* In₂Ga₅P₃Sb₄ [P1], Zn_Ga defect (site 3 of 5), substitution level 1/15: r2SCAN meta-GGA unit-cell edge length a 4.208 Å, unit-cell edge length b 4.208 Å, unit-cell edge length c 24.36 Å, ⟨d_NN⟩ (dopant site, 4-fold coordination) 2.581 Å, relative change in mean atomic volume -0.453 %
* LaTa₂N₄ [Cmcm]: r2SCAN meta-GGA unit-cell edge length a 3.194 Å, unit-cell edge length b 10.32 Å, unit-cell edge length c 10.56 Å
* Ti₃Mn₈Ga [P3m1], Mg_Ti defect (next to 12 Mn and 4 Ti), substitution level 1/9: r2SCAN meta-GGA unit-cell edge length a 4.682 Å, unit-cell edge length c 7.715 Å, ⟨d_NN⟩ (dopant site, 16-fold coordination) 2.788 Å, relative change in mean atomic volume 0.182 %
* MgCd₂ZnTe₄ [P1], Ag_Mg defect, substitution level 1/4: r2SCAN meta-GGA unit-cell edge length a 6.429 Å, unit-cell edge length b 7.829 Å, unit-cell edge length c 11.98 Å, ⟨d_NN⟩ (dopant site, 4-fold coordination) 2.769 Å, relative change in mean atomic volume -0.499 %
* MgPb₂SnTe₄ [P2/m], Al_Pb defect (site 1 of 2), substitution level 1/8: r2SCAN meta-GGA unit-cell edge length a 7.741 Å, unit-cell edge length b 4.453 Å, unit-cell edge length c 7.741 Å, ⟨d_NN⟩ (dopant site, 6-fold coordination) 2.993 Å, relative change in mean atomic volume -2.125 %
* Ba₂LaCu₃O₇ [P4mm]: r2SCAN meta-GGA unit-cell edge length a 3.950 Å, unit-cell edge length c 11.46 Å
* Ca₂GdO₃ [C2/m]: GGA-PBEsol unit-cell edge length a 5.837 Å, unit-cell edge length b 3.367 Å, unit-cell edge length c 8.366 Å
* In₂SeS [P6₃mc], Ga_In defect (site 1 of 4), substitution level 1/24: r2SCAN+D3(BJ) unit-cell edge length a 3.936 Å, unit-cell edge length c 33.11 Å, ⟨d_NN⟩ (dopant site, 4-fold coordination) 2.506 Å, relative change in mean atomic volume -0.763 %
* K4CdBr6 [R-3c]: r2SCAN meta-GGA unit-cell edge length a 12.76 Å, unit-cell edge length c 15.67 Å
* Sr₂NiTaO₆ [I4/m], Na_Sr defect, substitution level 1/8: r2SCAN meta-GGA unit-cell edge length a 5.473 Å, unit-cell edge length c 7.872 Å, ⟨d_NN⟩ (dopant site, 12-fold coordination) 2.780 Å, relative change in mean atomic volume -1.648 %
* Ba₂SrGe₆ [Immm], La_Sr defect, substitution level 1/4: r2SCAN meta-GGA unit-cell edge length a 4.751 Å, unit-cell edge length b 7.074 Å, unit-cell edge length c 16.27 Å, ⟨d_NN⟩ (dopant site, 12-fold coordination) 3.352 Å, relative change in mean atomic volume -0.651 %
* FePt6Cu [P4/mmm], Ga substituting for Cu, 1 in 4: GGA-PBEsol unit-cell edge length a 3.860 Å, unit-cell edge length c 7.685 Å, ⟨d_NN⟩ (dopant site, 12-fold coordination) 2.738 Å, relative change in mean atomic volume 0.526 %